DFT results

Crystal  Symmetry  Method  Remark  Enthalpy of formation [eV per atom]
Cr3PtAu4 intermetallic  Cmmm, #65  PET-OMat-S (machine-learned potential)  not the ground state  0.09